rutile TiO2 with 1 B for Ti and 1 interstitial H in 16 formula units, lowest arrangement found, stress-free, space group P1, the ideal rutile cell's axes a ≤ b, single domain at 0 K and fixed strain
functional: LDA
remark: the same calculation in r2SCAN+rVV10 missed its lab check; the rutile cell can't hold a distortion that may lower it; the cell is polar, so this may be a frozen ferroelectric's response; undoped rutile TiO2 comes out much too soft
dielectric constant along c between fields of ±1 MV/cm: 143
ΔPc at 1 MV/cm (E ∥ c, stiffer sense): 12.33 μC/cm2
stored energy density at 1 MV/cm along c (stiffer field polarity): 5.99 J/cm³
field-induced polarization at 1 MV/cm along c (softer field polarity): 12.73 μC/cm2
dielectric energy storage density at 1 MV/cm along the more polarizable of the +c and −c directions: 6.24 J/cm³

RP Ba4Ti3O10, stress-free, space group Fmm2, the ideal Ruddlesden-Popper cell's axes a ≤ b, single domain at 0 K and fixed strain
functional: LDA
remark: the same calculation in r2SCAN+rVV10 missed its lab check; seems to include a switch that may be irreversible; the cell is polar, so this may be a frozen ferroelectric's response
effective dielectric constant along the b axis over a ±1 MV/cm field range: 203
field-induced polarization at 1 MV/cm along the b axis, for the stiffer field polarity: 6.55 μC/cm2
energy stored per unit volume in a 1 MV/cm field along the stiffer of the ±b directions: 2.79 J/cm³
induced polarisation along the b axis at 1 MV/cm (softer polarity): 29.16 μC/cm2
dielectric energy density at 1 MV/cm applied in the more easily polarised sense of the b axis: 3.17 J/cm³

perovskite CaTiO3 with 1 Sr for Ca and 1 Hf for Ti in 8 formula units, one quasi-random cell, stress-free, space group P1, pseudocubic axes a ≤ b ≤ c, single domain at 0 K and fixed strain
functional: PBEsol
remark: the same calculation in r2SCAN+rVV10 missed its lab check; the perovskite cell's tilts and polarity may come from its cation order; the cell is polar, so this may be a frozen ferroelectric's response; r2SCAN+rVV10 overestimates undoped CaTiO3's permittivity
dielectric constant along a between fields of ±1 MV/cm: 173
polarization change ΔP along a under 1 MV/cm applied in the dielectrically stiffer sense: 14.48 μC/cm2
volumetric energy density on charging to 1 MV cm⁻¹ in the dielectrically stiffer sense along a: 5.19 J/cm³
ΔPa at E = 1 MV/cm (softer polarity): 16.06 μC/cm2
capacitive energy density at an a-axis electric field of 1 MV/cm with the softer polarity: 4.68 J/cm³